The (01-12) surface of NaCa3Zr4N8 (R-3m) was studied in r2SCAN, where its γ_surf equals 1.02 J/m².
the ThBa2Sb2O(0 0 1) surface (No. 71) was studied in r²SCAN+rVV10, where its work function Φ equals 1.98 eV.